DFT results

* NiFeB (Fmmm, #69): LDA D(E) averaged from about 0.2 eV below to about 0.2 eV above EF 0.974 states/eV per atom, spin polarization near the Fermi level -12.58 %, highest spin magnetic moment among all atomic sites 1.392 μB
* ordered Hg₀.₅Cd₀.₅Te (R3̄m, #166): LDA D(E) averaged from about 0.2 eV below to about 0.2 eV above EF 0.523 states/eV per atom, Fermi velocity averaged over the Fermi surface 6.875 10⁵ m/s
* NiCoRuSi₆ (Imm2, #44): GGA-PBEsol D(E) averaged from about 0.2 eV below to about 0.2 eV above EF 0.346 states/eV per atom
* NiZrSi₄ (R3̄m, #166): r²SCAN D(E) averaged from about 0.2 eV below to about 0.2 eV above EF 0.253 states/eV per atom
* ordered Ta₁.₅Nb₁.₅Ga (Pmm2, #25), -1% axial strain in the [100] direction: GGA-PBEsol D(E) averaged from about 0.2 eV below to about 0.2 eV above EF 1.292 states/eV per atom, strain-induced change in total energy 1.327 meV per atom, σ_uniaxial (tensile > 0) -2.573 GPa
* TaTiSr₂O₆ (P4/mmm, #123): PW91 D(E) averaged from about 0.2 eV below to about 0.2 eV above EF 0.202 states/eV per atom
* ReSeTe (P6̄m2, #187), keeping the WSeTe lattice: GGA-PBE D(E) averaged from about 0.2 eV below to about 0.2 eV above EF 0.874 states/eV per atom, spin polarization near the Fermi level 10.39 %, highest spin magnetic moment among all atomic sites 0.444 μB
* ZrSeTe, sheet, +1.6% uniaxial strain in its plane, at right angles to a shortest lattice vector, other dimensions held: GGA-PBE D(E) averaged from about 0.2 eV below to about 0.2 eV above EF 0.242 states/eV per atom
* ordered Sn₀.₅Ge₀.₅Se₂ (P2/m, #10), biaxially strained by -3% in the (100) plane: vdW-DF-cx (remark: doubtful) D(E) averaged from about 0.2 eV below to about 0.2 eV above EF 0.189 states/eV per atom
* TaSi₃C₂Ge₂ (Pm, #6), -0.8% axial strain in the [100] direction: GGA-PBEsol D(E) averaged from about 0.2 eV below to about 0.2 eV above EF 0.179 states/eV per atom
* CoAl (cobalt monoaluminide) (R3̄m, #166), biaxially strained by +1% in the (0001) plane: GGA-PBEsol D(E) averaged from about 0.2 eV below to about 0.2 eV above EF 0.872 states/eV per atom, Fermi velocity averaged over the Fermi surface 3.539 10⁵ m/s, spin polarization near the Fermi level -28.37 %, highest spin magnetic moment among all atomic sites 0.642 μB, strain-induced change in total energy 2.014 meV per atom, average of the two in-plane principal stresses (tension taken as positive) 2.923 GPa
* TaNBr (Cmmm, #65), at 6 GPa: r²SCAN D(E) averaged from about 0.2 eV below to about 0.2 eV above EF 0.378 states/eV per atom
* Fe₂Mo₂NbSc (Imm2, #44), +1% [010] uniaxial strain, lateral dimensions fixed: GGA-PBEsol D(E) averaged from about 0.2 eV below to about 0.2 eV above EF 1.054 states/eV per atom, strain-induced change in total energy 1.334 meV per atom, σ_uniaxial (tensile > 0) 3.242 GPa
* Sn₂Mo₃Hf₃ (R32, #155), biaxially strained by -1.2% in the (112̄0) plane: r²SCAN D(E) averaged from about 0.2 eV below to about 0.2 eV above EF 0.866 states/eV per atom, strain-induced change in total energy 3.961 meV per atom, average of the two in-plane principal stresses (tension taken as positive) -2.942 GPa
* HfSTe (P63mc): LDA (remark: doubtful) D(E) averaged from about 0.2 eV below to about 0.2 eV above EF 0.313 states/eV per atom
* AuNaH₂O₂ (Pm, #6): GGA-PBEsol D(E) averaged from about 0.2 eV below to about 0.2 eV above EF 0.112 states/eV per atom